DFT results

Fr3RbNa2BiAs (P3m1) was studied in HSE06 hybrid DFT, where its calculated VBM–CBM gap equals 0.21 eV.
AlB2-type molybdenum diboride (uniaxial strain ∥ [1-100]: +0.5%) was studied in HISS, where its calculated VBM–CBM gap equals 0.00 eV. As measured, unstrained MoB2 (hexagonal, P6/mmm) has a band gap of 0 eV (metallic, no gap).
Within WC, ordered GeTe0.5S1.5 (C2, No. 5) (uniaxial strain ∥ [010]: +0.5%) is found to have a calculated VBM–CBM gap of 1.62 eV.
Within HSE03, AuLi4Mn (Cmmm, No. 65) (remark: not the ground state) is found to have a calculated VBM–CBM gap of 0.00 eV.
Within WC, Pb2AgCa (P4/nmm, No. 129) is found to have a calculated VBM–CBM gap of 0.00 eV.
Within DFT (PBEsol), BiCu2Sr2Sb (P-4m2, No. 115) (same cell size and shape as Ca2Cu2BiSb) is found to have a calculated VBM–CBM gap of 0.00 eV.
Within HSE06+D3(BJ), GaIn3Se3S (R3m, No. 160) (strained +3.6% in shear between [11-20] and [0001]) is found to have a calculated VBM–CBM gap of 1.28 eV.
AuFe (Pm-3m, No. 221) was studied in DFT (PBEsol) (remark: not the ground state), where its calculated VBM–CBM gap equals 0.00 eV.